Calculated properties

HSE run on tetragonal BeMg₂ZnTe₄ in P4̄2m finished: orientationally averaged effective hole mass (harmonic average) = 0.367 m0, arithmetic mean of the Voigt and Reuss shear moduli = 19.94 GPa, modulus of elasticity (Hill average) = 52.05 GPa, maximum zone-centre vibrational frequency of the computational cell = 411.0 1/cm, alloy formation enthalpy from the P4̄3m parent compounds BeZn₃Te₄ and BeMg₃Te₄ = 9.208 meV atom⁻¹, Poisson's ratio (Hill) = 0.305
HSE run on tetragonal CuNb₂Sb₃ in P4̄m2, under uniaxial strain of -0.75% in the [001] direction finished: density of states N(E) averaged over approximately E_F ± 0.2 eV = 0.443 states/eV per atom, energy relative to the unstrained structure = 0.562 meV atom⁻¹, uniaxial tensile stress (negative in compression) = -1.582 GPa
TPSS run on orthorhombic YPd in Cmcm finished: density of states N(E) averaged over approximately E_F ± 0.2 eV = 0.683 states/eV per atom, average Fermi velocity = 4.720 10⁵ m/s
GGA-PBEsol run on KNaLi2Be4Sb3P in Cm finished: mean interatomic distance between phosphorus and its 3 nearest neighbouring atoms = 2.261 angstrom, mean interatomic distance between antimony and its 3 nearest neighbouring atoms = 2.466 angstrom
PET-OMAD-S (machine-learned potential) run on rhombohedral In₇P₄Sb₃ in R3m finished: bulk modulus B = 52 GPa
r2SCAN+D3(BJ) run on monoclinic HfSnS₃Se in Cm, fixed HfPtS₃Se cell finished: lowest zone-center optical phonon frequency (negative if imaginary) = 34.50 1/cm
HSE run on tetragonal CSi₄ in I4̄m2 (remark: without LO-TO splitting) finished: top zone-centre optical mode = 680 1/cm
r²SCAN run on tetragonal Ga₂Te₅ in I4/m, +1.2% [001]/[110] shear strain finished: energy relative to the unstrained structure = 0.232 meV atom⁻¹, shearing stress = 0.188 GPa
HISS+SOC run on tetragonal AuInPd₂ in P4mm finished: volume per atom = 16.9 A^3/atom
MACE-MPA-0 (machine-learned potential) run on rhombohedral YInCO in R3̄m (remark: without LO-TO splitting) finished: top zone-centre optical mode = 541 1/cm
MACE-MPA-0 (machine-learned potential) run on monoclinic Cd₃ZnSe₃Te in Cm finished: heat of formation = -0.59 eV per atom
mBJ run on tetragonal Al₂CO in P4̄m2 finished: orientationally averaged effective hole mass (harmonic average) = 0.766 m0
MACE-MPA-0 (machine-learned potential) run on CdSb2 in I4122 finished: heat of formation = 0.02 eV per atom
GGA-PBEsol run on monoclinic Y₃ScCu₄Si₄ in C2/m finished: density of states N(E) averaged over approximately E_F ± 0.4 eV = 0.443 states/eV per atom, arithmetic mean of the Voigt and Reuss shear moduli = 64.30 GPa, modulus of elasticity (Hill average) = 160.3 GPa, maximum zone-centre vibrational frequency of the computational cell = 356.9 1/cm, Poisson's ratio (Hill) = 0.246, longitudinal wave velocity of the polycrystalline aggregate = 5.946 km/s
r²SCAN run on tetragonal K₂NaTaO₈ in I4̄2m finished: static ε_r = 14.9
GGA-PBEsol run on tetragonal Y₂ZnAlC in P4/mmm finished: C33 = 200.9 GPa, C44 = 67.31 GPa, Poisson's ratio (Hill) = 0.220, longitudinal wave velocity of the polycrystalline aggregate = 6.032 km/s, transverse acoustic velocity v_T in polycrystalline form = 3.612 km/s, Debye characteristic temperature from elastic data = 447.1 K